{"compound": "hexagonal BaZn3ScGaO7", "space_group": "P63mc", "method": "r2SCAN", "ordinary refractive index": 1.985, "refractive index for polarisation parallel to the c-axis": 1.980}
{"compound": "β-selenium(IV) oxide", "method": "r2SCAN and r2SCAN+rVV10", "refractive index for light polarized along the a axis": 2.161, "refractive index for light polarized along the b axis": 1.968, "refractive index for polarisation parallel to the c-axis": 1.846, "lab value": "SeO2 (P42/mbc): refractive index 1.76 (at 589 nm, in the basal plane), refractive index 1.76 (at 589 nm)"}
{"compound": "trigonal CdZnSeS", "space_group": "P3m1", "method": "r2SCAN", "ordinary refractive index": 2.414, "refractive index for polarisation parallel to the c-axis": 2.441}
{"compound": "Cd2Zn2Te3Se", "space_group": "C2", "method": "r2SCAN", "refractive index for light polarized at θ = 85° from z and φ = 180° from x": 2.713, "refractive index for light polarized at θ = 5° from z and φ = 0° from x": 2.741, "refractive index for light polarized along the b axis": 2.741}